First-principles data

At the CCSD(T)//ωB97X-D3(BJ) level, the gas-phase dissociative ionization e⁻ + NMe2Pr → nPr + NMe2⁺ + 2 e⁻ (parent molecule: N,N-dimethylpropylamine) (remark: a ground state's spin is unsure; the ion is taken intact, though it has a lower isomer) shows a thermochemical reaction threshold ΔE(0 K) of 12.27 eV. At the B2GP-PLYP-D3(BJ)//ωB97X-D3(BJ) level, the gas-phase dissociative ionization e⁻ + YHEt2 → YEt2 + H⁺ + 2 e⁻ (remark: not checked against measurements) shows a thermochemical reaction threshold ΔE(0 K) of 16.64 eV. According to ωB97M-V//ωB97X-D3(BJ), the gas-phase dissociative ionization e⁻ + SnMe3(OiPr) → SnMe3⁺ + OiPr + 2 e⁻ (remark: not checked against measurements) has a thermochemical reaction threshold ΔE(0 K) of 9.87 eV. According to ωB97M-V//ωB97X-D3(BJ), the electron-induced dipolar dissociation of gaseous AsO2Cl into O⁻ and AsOCl⁺ (remark: not checked against measurements; unsure, as CCSD(T) disagrees) has a thermochemical reaction threshold ΔE(0 K) of 11.85 eV. At the B2GP-PLYP-D3(BJ)//ωB97X-D3(BJ) level, the gas-phase DEA channel (MgBr2)2 + e⁻ → MgBr2⁻ + MgBr2 (remark: not checked against measurements) shows a thermochemical reaction threshold ΔE(0 K) of 0.57 eV. According to CCSD(T)//ωB97X-D3(BJ), the gas-phase dissociative electron attachment e⁻ + ZnH(OMe) → ZnH + OCH3⁻ (remark: not checked against measurements) has a thermochemical reaction threshold ΔE(0 K) of 2.34 eV. At the ωB97M-V//ωB97X-D3(BJ) level, the gas-phase dissociative ionization e⁻ + NClBr2 → NBr2⁺ + Cl + 2 e⁻ (remark: not checked against measurements) shows a thermochemical reaction threshold ΔE(0 K) of 11.23 eV. At the r2SCAN-D4//ωB97X-D3(BJ) level, the gas-phase EI fragmentation pathway GeCl2(NH2)2 + e⁻ → GeCl(NH2)2 + Cl⁺ + 2e⁻ (remark: not checked against measurements) shows a thermochemical reaction threshold ΔE(0 K) of 17.04 eV.